Computed values

With DFT (r2SCAN), we obtain for Ti migration by the interstitial mechanism in NbC (Fm-3m) a titanium Bader net charge in the minimum-energy state of 1.23 e, a m_Ti, lowest-energy state of 0 Bohr magnetons, a ground-state relaxation volume of 22.0 Å3, a closest Ti-C contact in the lowest-energy structure of 1.98 Å and a closest Ti-Nb contact in the lowest-energy structure of 2.39 Å. Calculations on a surface Ti atom (bonded to 5 O, and to N of the adsorbate; 1.6 Å below the adsorbate-free surface's top heavy atom) beside intact adsorbed BuNH2 on (001)-oriented anatase TiO2 after surface hydroxylation (4.7 × 10¹⁴ terminal OH groups/cm²) (surface coverage 0.78 nm⁻²) with r2SCAN on r2SCAN+rVV10 geometries (remark: the real surface's full reconstruction is left out; at best metastable, as a reacted form is lower) yield a ground-state partial charge on Ti from Bader analysis of 2.31 e and a final-state partial charge on Ti from Bader analysis, including the charge of the core hole of 2.10 e. Calculations on a Ti atom (bonded to 4 O, and to N of the surface) of intact adsorbed Ti(OMe)4 on β-Si3N4 (0001) with surface densities of 6.0 nm⁻² for NH2 and 6.0 nm⁻² for NH (surface coverage 0.67 nm⁻²) with r2SCAN on r2SCAN+rVV10 geometries yield a ground-state partial charge on Ti from Bader analysis of 2.26 e. Calculations on Ti interstitial in a-W39Si23N38 (optimized from starting points in the largest free-volume pockets, avg. over sites) with DFT (r2SCAN) (remark: a learned potential made the glass) yield a Bader effective charge of Ti at the easiest hop's saddle, positive for electron loss of 1.60 e, a Bader volume of Ti at the saddle point of the lowest-barrier hop of 10.3 Å3, a Ti magmom at the transition state of the easiest hop of 0.2 Bohr magnetons and a distance from Ti to its nearest atom at the easiest hop's saddle of 1.98 Å.